Simulation summary

With r²SCAN+rVV10, we obtain for the ligand transfer F* + SiCl4 → Cl* + SiFCl3, which hands Cl to a top La atom (originally bonded to 9 F; already with 2 Cl in place of as many F) on LaF3(0001) facet (A = 1.33 nm² per surface cell) (remark: other bonds change too) a ZPE correction to the activation energy from the adsorbed state of 0.01 eV, a ΔZPE of the transition state relative to the separated reactants of 0.03 eV and a ZPE(separated products) − ZPE(separated reactants) of 0.02 eV.
Calculations on the reaction CH3CHCHC(CH3)O* → CH3CCHC(CH3)O* + H* on Mo(110) with rev-vdW-DF2 (remark: this method missed its lab check) yield a forward barrier Ea,fwd, referenced to the adsorbed reactant of 0.31 eV and a transition-state energy relative to the gas-phase reactant of -2.75 eV.
With ωB97M-V/SMD//B3LYP-D4, we obtain for the first intermediate in the aqueous cleavage of the Si-N bond of Si(NH2)2-NH in the ring Si(NH2)2NH(SiH2NH) (a cluster model of silicon nitride) by HF2⁻ (3 further explicit waters, etchant at 1 mol/L, associative path; at this point: adduct) a Wiberg index of the scissile Si–N bond to the leaving group of 0.72, an IAO-derived charge of the silicon center of 1.77 e, an IAO partial charge of the leaving nitrogen atom of -1.20 e and a Si-F Wiberg bond order (new bond) of 0.48.
With LAK on r²SCAN geometries, we obtain for an O atom (bonded to 2 In and 2 Ga; 3.70 Å from the defect) at interstitial H (charge -1; as H on metal; nearest metals Ga at 1.5 Å, In at 3.0 Å, Ga at 3.2 Å, Ga at 3.4 Å and Ga at 3.5 Å) in amorphous InGaZnO4 of low density (4.75 g/cm³) (remark: such values missed their lab check; a learned potential made the glass; usually not the lowest form at this charge; the sign means little, as η is near 1) a ¹⁷O NMR quadrupolar coupling parameter C_Q of -2.15 MHz.
Calculations on cleavage through a sheet of Al on Cu sites in the (111) plane of Cu in Fm-3m (Al areal density 4.52 nm⁻², i.e. 1 per 4 in-plane primitive cells, uncharged cell, interlayer spacing 2.06 Å at the cut) with RPBE on rescaled r²SCAN geometries (remark: the same calculation in r2SCAN missed its lab check) yield a change in relaxed cleavage energy per aluminum atom (energy of segregation from the crystal to the cleaved surface, negative means embrittlement) of -0.08 eV and a change in relaxed work of separation ΔW_sep/W_sep,0 relative to the pure crystal of -2.6 %.
With B2GP-PLYP-D3(BJ)//ωB97X-D3(BJ), we obtain for the gas-phase dissociation Y(tBu)Cl2 → YCl2 + tBu (remark: not checked against measurements) a ΔE_diss(0 K) of 2.48 eV.
With r2SCAN meta-GGA, we obtain for an O atom (bonded to 3 Ga; 3.01 Å from the defect) at interstitial H (charge -1; as a hydroxyl; nearest metals Ga at 2.5 Å, Ga at 2.6 Å, Ga at 2.6 Å, Ga at 2.7 Å and Ga at 3.0 Å) in amorphous Ga2O3 (remark: not checked against measurements; a learned potential made the glass; metals trap two of the electrons, and in HSE06 such forms are almost never as stable as charge +1; without the cell's charged background, about 0.2 eV higher per unit of positive charge; with the core hole its sign may differ) an O 1s BE shift (initial state only) vs. mean O BE of the defect-free film of -0.26 eV and an initial-state chemical shift of the O 1s XPS binding energy from the same atom's defect-free value of -0.34 eV.
With harmonic transition-state theory on optB88-vdW//rev-vdW-DF2, we obtain for WO2I2(ads) → WO2I(ads) + I(ads) on Si-terminated tetragonal WSi2(112) (remark: the same calculation in rev-vdW-DF2 missed its lab check on barriers; the surface itself rearranges; the saddle is mainly another motion than the bond's breaking) a log10 k_fwd (s⁻¹) at 200 °C of 9.7, a log10 k_fwd (s⁻¹) at 300 °C of 10.1 and a log10 k_fwd (s⁻¹) at 400 °C of 10.5.
Calculations on the gas-phase dissociative ionization e⁻ + Zr(CH2SiMe3)Cl3 → ZrCl3 + CH2SiMe3⁺ (rearranged) + 2 e⁻ with B2GP-PLYP-D3(BJ)//ωB97X-D3(BJ) (remark: not checked against measurements) yield a thermochemical threshold Eth(0 K) of 9.72 eV.
With rev-vdW-DF2, we obtain for an antiparallel bilayer of boron phosphide on WS2 midway between AbA Ba and AbA Cb stacking (site letters run upward, cations lowercase and anions uppercase, layers constrained to equal in-plane lattice constants) (remark: not checked against measurements; sensitive to the choice of valence shells) an energy relative to AbA Ba stacking of -5.28 meV per unit cell and a vertical distance between the nearest atomic planes of adjacent layers of 3.432 Å.
With r²SCAN+rVV10, we obtain for one He atom in vitreous HfO2 (remark: not checked against measurements; a learned potential made the glass) a solution energy at the most stable site (relative to the free gas, negative if bound, median of 5 cells) of 0.21 eV and an energy of solution from the free gas into the most stable site, zero-point energy included (negative if bound, median of 5 simulation cells) of 0.26 eV.
Calculations on a layer of Cl adatoms on Si-terminated IrSi (011) (axes b < a < c) (lateral cell area: 1.57 nm²) with optB88-vdW//rev-vdW-DF2 (remark: not checked against measurements) yield an E_form per adsorbate (mean, 0.6 nm⁻², Cl2(g) reference) of -2.24 eV, an E_form per adsorbate (mean, 2.5 nm⁻², Cl2(g) reference) of -2.26 eV, an E_form per adsorbate (mean, 5.1 nm⁻², Cl2(g) reference) of -2.22 eV, an E_form per adsorbate (mean, 6.4 nm⁻², Cl2(g) reference) of -2.06 eV, an E_form per adsorbate (mean, 7.6 nm⁻², Cl2(g) reference) of -1.97 eV and an E_form per adsorbate (mean, 8.9 nm⁻², Cl2(g) reference) of -1.85 eV.
With r²SCAN+rVV10, we obtain for an O interstitial in AlSb a r_min(O–Al), charge state q = -2 of 1.85 Å.
Calculations on a silicon–oxygen divacancy (V_Si–V_O) in alpha-quartz SiO2 (spin state with total moment 0 μB for defect charge +2 and 1 μB for defect charge +1, metastable form of the defect at charge +2) with HISS (remark: a lower electronic state was found; it has rearranged away from the named sites; one charge is never the lowest (negative U); an unsure charge correction; this method missed its lab check) yield a (2+/+) thermodynamic transition level above the valence band edge of 1.90 eV and a (2+/+) thermodynamic transition level below the conduction band edge of 7.07 eV.
With PBE0-D3(BJ)//ωB97X-D3(BJ), we obtain for gaseous Sc(MeCp) (name: (methylcyclopentadienyl)scandium) (remark: the singlet is spin-contaminated, so the true gap is probably about twice this) an electronic energy of the singlet state with respect to the triplet state of 0.21 eV.
With r²SCAN + a Boltzmann-Landauer line model, we obtain for a polycrystalline hcp Ru interconnect line with no liner (AR = 2 (depth/width), T = 295 K, fully diffuse walls (p = 0), grain size equal to line width) (remark: not checked against measurements; some of the line model's inputs missed their lab checks; the comparison may favor copper; the functionals differ widely on the bulk resistivity; the grain boundaries' resistance may not be converged) a line resistance relative to a Cu line with a 1 nm liner, 10 nm wide trench of 1.37, a line resistance relative to a Cu line with a 1 nm liner, 20 nm wide trench of 1.97 and a line resistance relative to a Cu line with a 1 nm liner, 50 nm wide trench of 2.72.
With r²SCAN-D4//ωB97X-D3(BJ), we obtain for the gas-phase dissociative ionization e⁻ + AlCpCl → AlCp⁺ + Cl + 2 e⁻ (remark: not checked against measurements) a thermochemical threshold Eth(0 K) of 10.41 eV.
With transition-state theory on r²SCAN+rVV10, we obtain for the reaction O-H* + Hf(NMe2)4 → O-Hf(NMe2)3* + HNMe2 (Hf(NMe2)4 = tetrakis(dimethylamido)hafnium) on Ru(0001) surface covered by disordered RuO2 with 3.8 OH/nm² (Ru native-oxide model) (surface cell area 1.57 nm², p = 10 Pa) (remark: this method missed its lab check on sticking probabilities; a structure isn't fully relaxed; includes a change of the surface's moments; includes a rearrangement of the surface; one patch of a glass that a learned potential made) an Arrhenius parameter Ea for the rate constant from the adsorbed state at 250 °C of 0.48 eV, a log10 of the attempt frequency for reaction from the adsorbed state in s⁻¹ at 250 °C of 13.6 and a log k (base 10, k in s⁻¹) for the surface reaction from the adsorbed state at 250 °C of 8.9.
With scalar-relativistic LDA, we obtain for an isolated pair of neutral O and F atoms (lowest electronic state found, head-on collision, by centre-of-mass energy) (remark: not checked against measurements; the basis may hold a barely bound electron too tightly) a turning-point distance for a collision energy of 30 eV of 0.754 Å.
Calculations on an As interstitial in Ge (charge -1, defect conc. 1E20 cm-3, w/o free-carrier scattering) with HSE06 (partly with r²SCAN force constants) + T-matrix and Boltzmann transport (remark: the same calculation in r2SCAN missed its lab check on dopants that give free carriers; from a small supercell, whose images affect the defect strongly) yield a phonon thermal conductivity at room temperature including only the defect's force-constant perturbation and not its mass of 33.6 W/m·K.
Calculations on polar orthorhombic Hf0.5Zr0.5O2 (space group Pca2_1) with 6.25% of the cations replaced by Sc and 3.12% of the anions replaced by F (σ = 0, single SQS configuration, Hf15Zr15Sc2O62F2) with DFT (PBEsol) (remark: not checked against measurements) yield a Hill-averaged bulk modulus of 210 GPa and a shear modulus (Voigt–Reuss–Hill average) of 106 GPa.
Calculations on an ordered monolayer of the sulfonic acid C8H18O3S (R-SO3H → RSO3* + ½ H2, R = octyl) on pristine W(110) (coverage 4.04 molecules nm⁻², 2 per surface cell) with BEEF-vdW on rev-vdW-DF2 geometries (remark: this kind of calculation missed its lab check; such changes were mostly too negative) yield a ΔΦ of -3.17 eV.
Calculations on gaseous SnBrI2⁻ (singlet, anion of: bromodiiodotin) with ωB97X-D3(BJ) yield a harmonic wave number ν̃ of vibration 1 of 6 in order of increasing energy of 49 cm⁻¹, a harmonic wave number ν̃ of vibration 2 of 6 in order of increasing energy of 56 cm⁻¹, a harmonic wave number ν̃ of vibration 3 of 6 in order of increasing energy of 71 cm⁻¹, a harmonic wave number ν̃ of vibration 4 of 6 in order of increasing energy of 174 cm⁻¹, a harmonic wave number ν̃ of vibration 5 of 6 in order of increasing energy of 180 cm⁻¹ and a harmonic wave number ν̃ of vibration 6 of 6 in order of increasing energy of 214 cm⁻¹.
With r2SCAN meta-GGA, we obtain for a Ga atom (bonded to 5 O; 3.42 Å from the defect) at an O vacancy (charge +2; the missing O was bonded to 2 In and 2 Ga; nearest metals Ga at 2.2 Å, In at 2.3 Å, In at 2.5 Å, Ga at 2.8 Å and Zn at 3.3 Å) in amorphous indium gallium zinc oxide with an atomic ratio of In:Ga:Zn = 4:1:1 (remark: such values missed their lab check; a learned potential made the glass; includes a lasting rearrangement of the glass; the sign means little, as η is near 1) a ⁷¹Ga quadrupolar coupling constant C_Q of 17.0 MHz and an asymmetry parameter η of the electric field gradient tensor of 0.90.